Formula  Space group  System  Theory  Result
arsenic(III) selenide  C2/m  point defect Cu(As) (6-fold site), substitution level 1/12  r²SCAN+rVV10  lattice parameter a 13.51 Å; lattice constant b 3.711 Å; unit-cell parameter c 9.455 Å; average distance from the impurity site to the 6 nearest atoms 2.581 Å; relative variation of the volume per atom -2.450 %
D024 TiPt3  P63/mmc  Y substituting for Ti (site 2 of 2), 1 in 12  DFT-r2SCAN  lattice parameter a 5.575 Å; unit-cell parameter c 9.064 Å; average distance from the impurity site to the 12 nearest atoms 2.864 Å; relative variation of the volume per atom 1.137 %
Hg7ZnTe8  Amm2  Au substituting for Hg (site 2 of 4), 1 in 14  DFT-r2SCAN  lattice parameter a 4.554 Å; lattice constant b 18.34 Å; unit-cell parameter c 13.07 Å; average distance from the impurity site to the 4 nearest atoms 2.721 Å; relative variation of the volume per atom -1.228 %
Ti5Ru4Zn  P4/mmm  -  DFT-r2SCAN  lattice parameter a 3.076 Å; unit-cell parameter c 15.39 Å; ρ 8.084 g/cm3; average nearest-neighbor distance ⟨d_NN⟩ 2.654 Å; minimum interatomic distance 2.639 Å